First-principles data

We ran r²SCAN+D3(BJ) on a sheet of ZnPS3 [P-1] (1L) and found that its energy of cleavage is 0.28 J/m^2.
We ran HSE06+D3 on a sheet of Sn3GeSSe7 [Cm] (1L) and found that its valence band maximum below the vacuum level is 6.47 eV.
We ran HSE06 on La substituting for Ba (site 2 of 2) in Ba2NiP [R3m] (1 in 14) and found that its electronic DOS in a window of about ±0.4 eV centered on the Fermi energy is 0.349 states/eV per atom.
We ran r2SCAN on the (10-10) facet of TaZn3 [P63/mmc] (film thickness 11.9 Å) and found that its electronic DOS in a window of about ±0.2 eV centered on the Fermi energy is 0.409 states/eV per atom.
When the (110) facet of TiV5Mn4 [P4/mmm] (film thickness 8.1 Å) is calculated with r2SCAN, the electronic DOS in a window of about ±0.2 eV centered on the Fermi energy is 0.854 states/eV per atom.
We ran HISS on the (100) surface of Cs2SnBrI3 [Immm] (8.6 Å film) and found that its valence band maximum below the vacuum level is 5.08 eV.
When neutral antisite Ti on the Cu sublattice (Ti_Cu) in Ti6CuZn [P4/mmm] (32-atom cell, chemical potentials of the pure elements) is calculated with MS0 (remark: doubtful: it includes the strain energy of another functional's geometry), the formation enthalpy is 0.56 eV.
We ran PET-OMat-S (machine-learned potential) on In4GaAs2Sb3 [Imm2] and found that its arithmetic mean of the Voigt and Reuss shear moduli is 21.52 GPa, its Young's modulus E in the Hill approximation is 55.20 GPa, its Poisson's ratio (Voigt–Reuss–Hill average) is 0.283, its empirically predicted hardness HV is 3.249 GPa, its longitudinal wave speed cL in a polycrystal is 3.644 km/s and its polycrystalline transverse sound velocity is 2.006 km/s.
We ran r2SCAN on the (010) facet of Pb3SnSSe3 [Cm] (film thickness 10.6 Å) and found that its surface energy per unit area is 0.36 J/m^2.
We ran PBEsol on a neutral Zr vacancy in ZrTi3N [Pm-3m] (35-atom cell) and found that its electronic DOS in a window of about ±0.4 eV centered on the Fermi energy is 0.981 states/eV per atom.
We ran HSEsol+SOC on the (001) facet of PbAl2TiO6 [C2/c] (film thickness 8.3 Å) and found that its electron affinity (EA) is 3.20 eV.
When the (101) facet of Ti5InBi2 [I4/mcm] (film thickness 12.0 Å) is calculated with r²SCAN+SOC, the vacuum work function is 3.95 eV.
We ran r²SCAN+D4 on the (11-20) surface of Ba4SSe3 [R-3m] (11.5 Å film) and found that its computed direct band gap is 1.915 eV.
When the (11-20) surface of MgPbSSe [P-6m2] (10.0 Å film) is calculated with PBEsol, the electron affinity (EA) is 4.11 eV.
We ran r2SCAN on a Pt atom occupying an Ir lattice site (Pt_Ir) in IrSn2 [Fm-3m] (on 1 of 8 sublattice sites) and found that its electronic DOS in a window of about ±0.4 eV centered on the Fermi energy is 0.389 states/eV per atom.
We ran SevenNet-0 (machine-learned potential) on H substituting for O (5-fold site) in BaAl2O4 [P6322] (1 in 24) and found that its substitution energy is 4.99 eV.
We ran PBEsol on Mg2LaSi2 [P4/mmm] and found that its electronic DOS in a window of about ±0.4 eV centered on the Fermi energy is 0.345 states/eV per atom.
We ran r²SCAN+rVV10 on a Ga atom occupying an Al lattice site (Ga_Al) (next to 11 Mo and 1 Nb) in NbMo11Al4 [Amm2] (on 1 of 8 sublattice sites) and found that its electronic DOS in a window of about ±0.4 eV centered on the Fermi energy is 0.392 states/eV per atom.
We ran HSE06 on a Pb atom occupying an Ag lattice site (Pb_Ag) in Ti2Ag [I4/mmm] (on 1 of 9 sublattice sites) and found that its substitution energy is 0.04 eV.
When Bi6S11I [C2/m] (two dopants in close proximity) is calculated with HSE06+D3(BJ) (remark: doubtful: it includes the strain energy of another functional's geometry), the energy of the pair relative to the two isolated defects is -1.461 eV.
We ran LDA on CGeSi3 [Imm2] (remark: doubtful: it includes the strain energy of another functional's geometry) and found that its heat of formation is 0.16 eV atom⁻¹.
We ran HSE06 on a neutral Ti interstitial in Rb2LiTiCl6 [P-3m1] (30-atom cell) and found that its computed energy gap between occupied and unoccupied states is 0.178 eV, its net magnetic moment of the simulation cell (spin only) is 5 Bohr magnetons and its largest on-site spin moment is 1.493 Bohr magnetons.
We ran OFR2 on Y2NiZn7 [P-4m2] and found that its electronic DOS in a window of about ±0.4 eV centered on the Fermi energy is 0.586 states/eV per atom.
We ran WC on Hf2TiPt2NiAl3 [Amm2] and found that its electronic DOS in a window of about ±0.4 eV centered on the Fermi energy is 0.471 states/eV per atom.